DFT results

r2SCAN+rVV10 gives Tb4FeCr3O12 (space group P-1) (remark: 4f moments left out) a net moment of 0.10 μB per atom.